Computed values

crystal, case, functional, remark, out-of-plane polar cation–anion displacement in cation layer 1 [angstrom], out-of-plane polar cation–anion displacement in cation layer 2 [angstrom], out-of-plane polar cation–anion displacement in cation layer 3 [angstrom], out-of-plane polar cation–anion displacement in cation layer 4 [angstrom], out-of-plane polar cation–anion displacement in cation layer 5 [angstrom], out-of-plane polar cation–anion displacement in cation layer 6 [angstrom]
wurtzite-phase Ga0.67Sc0.33N (0001) layer between two grounded Al-terminated RuAl (001) contacts, "8 cation layers, chemically ordered alloy with zigzag chains of the minority cation, CsCl-structured RuAl strained to fit the film, sharp single-domain model, layers numbered in the direction of the polarization", r²SCAN+rVV10, not checked against measurements, 0.61, 0.58, 0.58, 0.58, 0.58, 0.58
wurtzite AlN(0001) capacitor with short-circuited Pt(111) electrodes, "8 cation planes thick, fcc Pt strained to fit the film, single domain, with 1/3 F added for each outermost cation at its top interface, polarized away from the top interface, planes counted from the interface that the polarization points away from", r²SCAN+rVV10, not checked against measurements; an interface reacted, 1.03, 0.59, 0.59, 0.59, 0.59, 0.59
Pca2_1 Hf0.5Zr0.5O2(111) ferroelectric capacitor with Ir(111) electrodes under short-circuit boundary conditions, "6 cation planes thick, ordered alloy, fcc Ir strained to fit the film, abrupt single-domain model, polarization counted from cubic fluorite, polarized from bottom to top, with one O vacancy in the outermost layer at the bottom interface, one per 45 Å², neutral cell, planes counted from the interface that the polarization points away from", r²SCAN+rVV10, not checked against measurements, 0.10, 0.17, 0.18, 0.18, 0.18, 0.24
wurtzite Al0.67Sc0.33N(0001) capacitor with short-circuited Al(111) electrodes, "8 cation planes thick, ordered alloy with zigzag chains of the rarer cation, fcc Al strained to fit the film, abrupt single-domain model, polarized from bottom to top, with one N vacancy in the layer of cation plane 3 from the bottom, one per 55 Å², neutral cell, planes counted from the interface that the polarization points away from", r²SCAN+rVV10, not checked against measurements; an electrode reconstructed, 0.42, 0.42, 0.49, 0.53, 0.53, 0.52
tetragonal P4mm BaTiO3(001) ferroelectric capacitor with Cr(001) electrodes under short-circuit boundary conditions, "16 cation planes thick, ending in TiO2 below and BaO above, bcc Cr strained to fit the film, abrupt single-domain model, polarized away from the top interface, planes counted from the interface that the polarization points away from", r²SCAN+rVV10, not checked against measurements, 0.61, 0.27, 0.21, 0.20, 0.16, 0.17
a shorted capacitor of wurtzite Ga0.67Sc0.33N (0001) between W(110) electrodes, "8 cation planes thick, ordered alloy with zigzag chains of the rarer cation, bcc W strained to fit the film, single domain, planes counted from the interface that the polarization points away from", r²SCAN+rVV10, not checked against measurements; an interface reacted, 0.85, 0.59, 0.59, 0.60, 0.60, 0.60
wurtzite Al0.67Sc0.33N(0001) capacitor with short-circuited Pt(111) electrodes, "8 cation planes thick, ordered alloy with zigzag chains of the rarer cation, fcc Pt strained to fit the film, abrupt single-domain model, polarized from bottom to top, with one added N atom in the layer of cation plane 4 from the bottom, one per 55 Å², neutral cell, planes counted from the interface that the polarization points away from", r²SCAN+rVV10, not checked against measurements, 0.47, 0.56, 0.56, 0.52, 0.48, 0.48
a shorted capacitor of wurtzite Al0.86B0.14N (0001) between Mo(111) electrodes, "8 cation planes thick, ordered alloy with zigzag chains of the rarer cation, bcc Mo strained to fit the film, abrupt single-domain model, planes counted from the interface that the polarization points away from", r²SCAN+rVV10, not checked against measurements, 0.53, 0.55, 0.55, 0.54, 0.55, 0.55
"w-AlN(0001) parallel-plate capacitor (WSi2(110) plates, shorted, V = 0)", "8 cation planes thick, tetragonal WSi2 strained to fit the film, abrupt single-domain model, polarized from bottom to top, with one N moved from the film's outermost layer into the electrode at the bottom interface, one per 75 Å², neutral cell, planes counted from the interface that the polarization points away from", r²SCAN+rVV10, not checked against measurements; an electrode reconstructed, 0.56, 0.59, 0.59, 0.59, 0.59, 0.59
a shorted capacitor of wurtzite Al0.67Sc0.33N (0001) on Al(111) and under Ru(0001), "8 cation planes thick, ordered alloy with zigzag chains of the rarer cation, fcc Al and hcp Ru strained to fit the film, abrupt single-domain model, polarized away from the top interface, planes counted from the interface that the polarization points away from", r²SCAN+rVV10, not checked against measurements, 0.49, 0.49, 0.49, 0.50, 0.50, 0.49